{"compound": "Cd1 Cl6 Ge1 Mn1", "space_group": "P4₂nm", "method": "r²SCAN+U+rVV10", "calculated least direct gap [eV]": 3.39}
{"compound": "PdIrSe6", "space_group": "P-1", "method": "DFT-HSE06", "calculated least direct gap [eV]": 1.02, "calculated band gap with spin-orbit coupling [eV]": 0.79}
{"compound": "F7 Li1 O3 V3", "space_group": "P1", "method": "r²SCAN+U", "calculated least direct gap [eV]": 1.08}
{"compound": "Cl3 Ti1", "space_group": "C2/m", "method": "DFT-HSE06", "calculated least direct gap [eV]": 2.71}